Formula & Space group & System & Functional & Remark & Result \\
\hline
BiZrTe2 & P21/m & - & r²SCAN+rVV10 & - & shear modulus 8 GPa; tensile modulus 23 GPa \\
Y4HfNb2O12 & C2/m & gap: HSE06, wavelength: 589, thickness: 500 & r²SCAN with independent particles and HSE06's gap, where absorption reaches 1 per μm & 1.37 eV above the gap & absorption onset (α = 1 μm⁻¹) 3.56 eV \\
Fe9Ni8Te4 & P4/m & - & r2SCAN meta-GGA & - & magnetic moment 1.5 μ_B/atom \\
HfCo2 & P63/mmc & - & r2SCAN meta-GGA & - & density 12.08 g cm⁻³; E_compound − E_competing phases 48 meV per atom; cohesive energy (E_coh) 5.54 eV/atom; density of states at the Fermi level 0.86 per eV per atom \\
PdCu2Be6 & I4/mmm & - & r²SCAN+rVV10 & - & ΔEf -0.2 eV/atom \\
Sr3IrO6 & P-31c & - & r2SCAN meta-GGA & - & largest local moment 1.20 μ_B; magnetization 0.00 T; E(lowest non-FM order) − E(FM) -13 meV per magnetic atom \\
barium aluminum niobate & P63/mmc & (11-24) surface & r2SCAN meta-GGA & - & surface energy γ 1.3 J/m^2 \\
Ca3Mo2O7 & Cmc21 & - & r2SCAN meta-GGA & - & largest local moment 0.87 μ_B; magnetization 0.00 T; E(lowest non-FM order) − E(FM) -117 meV per magnetic atom \\
ZrTl & Cmcm & (112) surface & r2SCAN meta-GGA & - & surface energy γ 1.0 J/m^2 \\
SrY2Al2Ge2Te3 & Cm & (010) surface & r²SCAN+rVV10 & - & surface energy γ 0.8 J/m^2 \\
Ti3B8O6N8 & P-1 & - & r2SCAN meta-GGA & - & cell volume per atom 10 A^3/atom \\
lithium nickel vanadate & P4122 & - & r²SCAN+rVV10 & - & magnetic moment 0.0 μ_B/atom \\
SrNi2AlSi & P4/nmm & - & r2SCAN meta-GGA & - & density 4.74 g cm⁻³; E_compound − E_competing phases 34 meV per atom; cohesive energy (E_coh) 4.44 eV/atom; density of states at the Fermi level 0.51 per eV per atom \\
Zn5BeGa2Al10O24 & C2 & - & r2SCAN meta-GGA & - & tensile modulus 279 GPa \\
Zr12Ge5C8 & P-62m & - & r2SCAN meta-GGA & - & cell volume per atom 16 A^3/atom \\
Sc2CoGa & P4/mmm & (110) surface & r2SCAN meta-GGA & - & surface energy γ 1.6 J/m^2 \\